Computed values

crystal	space group	method	ΔH_f [eV per atom]
L12 Pt3Lu	Pm-3m, No. 221	HSE06, corrected for spin-orbit coupling	-1.11